First-principles data

compound, space group, theory, result
Rb4K2Zr2Se2BrClF8, P4mm, DFT-HSE06, bandgap calculated with spin–orbit coupling (SOC) 4.58 eV
Cu3 Ga4 Li1 S8, "P-4, no. 81", DFT-HSE06, bandgap calculated with spin–orbit coupling (SOC) 2.47 eV
Bi1 In1 K12 O18 Sn4, "Cm, no. 8", DFT-HSE06, bandgap calculated with spin–orbit coupling (SOC) 2.88 eV
F24 Hg6 In1 Na1 O4 Si4, "C2, no. 5", HSEsol, bandgap calculated with spin–orbit coupling (SOC) 2.96 eV; density ρ 6.91 g/cm3; energy relative to the most stable decomposition products 79 meV atom⁻¹